Computed values

HfZrTi2S8 (C2/m, #12), two-dimensional structure, 2 layers / HSE06+D3 / calculated E_g 1.19 eV
GaAlNP (Pmc21), (110) surface, 9.1 Å film / HISS / calculated E_g 2.73 eV
RuIr2Co9 (P-6m2, #187) / HSE06 / highest spin moment of any atom 2.139 Bohr magnetons
orthorhombic iron disilicide, Ir_Si (site 2 of 2), 1 in 16 / r2SCAN (remark: doubtful) / a-axis lattice constant 9.931 Å / unit-cell parameter b 7.747 Å / length of lattice vector c 7.814 Å / mean dopant-site bond length (CN = 9) 2.494 Å / lattice volume change on a per-atom basis 2.506 %
Mg2Pd2Ga3 (C2/m, #12), (001)-oriented surface, 18.6 Å film / PBEsol / E_surf 1.36 J m⁻²
CaMgGe (P4/nmm, #129), (001)-oriented surface, 14.6 Å film / HSE06 / calculated E_g 0.57 eV
Ta2GeO6 (Cc, #9), S_O (site 4 of 6), 1 in 24 / r2SCAN / ΔE_sub 4.85 eV
Rb2PdF3Br (Amm2, #38) / HSE06 / calculated minimum vertical band gap 3.160 eV
CdTe (cadmium telluride) (Pnma, #62), (110)-oriented surface, 7.9 Å film / LDA (remark: doubtful: it includes the strain energy of another functional's geometry) / E_surf 0.30 J m⁻²
Ti3Ni3Ge2Si (P-62m), neutral Si-on-Ge antisite, 27-atom cell, from the pure elements / LDA (remark: doubtful: it includes the strain energy of another functional's geometry) / defect formation enthalpy ΔH_f -0.32 eV
Fe2Ga2S5 (P63/mmc), sheet, 1 layer / r2SCAN+SOC (remark: not the ground state) / calculated E_g 0.00 eV
Na2CN2 (disodium cyanamide) (C2/m, #12) / rev-vdW-DF2 / calculated minimum vertical band gap 3.037 eV
TiHfPt2Se8 (P2/m, #10) / r2SCAN-L (remark: doubtful: it includes the strain energy of another functional's geometry) / formation energy from the elements -0.81 eV per atom
SrNi12B6 (R-3m, #166) / PBEsol / DOS within ~0.4 eV of E_F 0.507 states/eV per atom
HfGe2 (hafnium digermanide) (P3212, #153), Sc_Hf, 1 in 9 / BEEF-vdW / DOS within ~0.4 eV of E_F 0.412 states/eV per atom
ZrFeSb (P63mc, #186), (10-10)-oriented surface, 11.2 Å film / HISS / calculated E_g 0.00 eV